Computed values

Im-3m Li(110) on R-3m Bi2Te3(0001) | r2SCAN+rVV10 | closest atomic contact across the interface 2.64 Å | interface dipole potential step ΔV -1.18 eV